Simulation summary

rubidium tin arsenide RbSnAs [R3m] | DFT-LDA | heat of formation: -0.39 eV per atom
lutetium thallium sulfide LuTlS2 [R-3m] | PET-OMAD-S (machine-learned potential) (remark: without LO-TO splitting) | top zone-centre optical mode: 233 cm⁻¹